Crystal, Symmetry, Case, Functional, Remark, Result
orthorhombic C2Br3N, "Cmc2_1, No. 36", at a pressure of 3 GPa, N12-SX, -, calculated band gap 3.8 eV
TiAl3, Fm-3m, -, LDA, -, density of states within about 0.2 eV of the Fermi level 1.038 states/eV per atom; mean Fermi velocity 3.206 10⁵ m/s
trigonal Li2SnBr6, "P-31m, No. 162", -, TASK, doubtful, electron effective mass 0.88 electron masses
Cd2ZnSe2Te, I-4m2, -, Stillinger-Weber (force field), -, shear modulus (Hill average) 23.90 GPa; Young's modulus (Hill average) 62.14 GPa; elastic constant C11 85.57 GPa; elastic constant C12 30.55 GPa; elastic constant C13 39.06 GPa; elastic constant C33 77.86 GPa